Simulation summary

| formula | functional | minimum distance across the interface d_min [angstrom] | interface dipole potential [eV] |
|---|---|---|---|
| cubic sodium(100) deposited on orthorhombic SrCaSi(001), lattice match 3 | r²SCAN+rVV10 | 2.93 | 0.582 |